Computed values

hydroxyl-covered (0001) face of alpha-Al2O3 with 15.3 bridged OH groups/nm², band of the O-C stretch of CH3 bonded to O (2 modes per cell) at the reacting site after the step O-H* + SiPh(OMe)3 → O-SiPh(OMe)2* + MeOH, 1.4 nm² surface cell by PBEsol (remark: the product may have lower forms) -> mean bond length ⟨r⟩ of the stretching bonds 1.421 Å
In-Ga-O in the amorphous phase (In:Ga at. ratio 1:1), In atom (bonded to 6 O; to 5 O without the defect; 2.67 Å from the defect) at interstitial H (charge +1; as a hydroxyl; nearest metals In at 2.7 Å, In at 2.7 Å, In at 2.8 Å, Ga at 3.0 Å and Ga at 3.4 Å) by HSE06 on r2SCAN geometries (remark: such values missed their lab check, which had only other elements; a learned potential made the glass) -> ¹¹⁵In nuclear quadrupole coupling constant (C_Q) -289 MHz
unfunctionalized NiAl(110), ordered monolayer of the phosphonic acid C6H7O3P (R-PO(OH)2 → RPO3* + H2, R = phenyl), molecules packed at 3.46 per nm², 2 to a cell by optB88-vdW on rev-vdW-DF2 geometries (remark: not checked against measurements; the molecules pull a cation off the surface, and may etch it) -> energy of reaction per attached molecule starting from the unfunctionalised substrate and the gas (negative if downhill) -3.49 eV
Mg interstitial in a-La2Si2O7, lowest-energy site per supercell, averaged over supercells by PBEsol on r2SCAN geometries (remark: not checked against measurements; a learned potential made the glass; charge or spin leaves the guest in some cells; a charge between them is left out, as it didn't stay on the guest) -> (2+/0) CTL above the VBM 3.52 eV